Simulation summary

When Cu3Cr4O12 (space group Im-3) is calculated with r2SCAN+U, the states at the Fermi level is 0.22 per eV per atom. We ran r2SCAN on Y2Mn3RuGe4 (space group P-4m2) and found that its states at the Fermi level is 0.31 per eV per atom.